DFT results

Within GGA-PBE, B1 MgSe (-0.75% uniaxial strain parallel to [110]) (remark: without LO-TO splitting) is found to have a highest phonon wavenumber at q = 0 (without LO–TO splitting) of 178 1/cm. A two-dimensional (2D) nanosheet of calcium tin oxide (CaSn₃O₄) (in-plane εxx = εyy = +3%) was studied in GGA-PBE, where its calculated band gap equals 1.99 eV.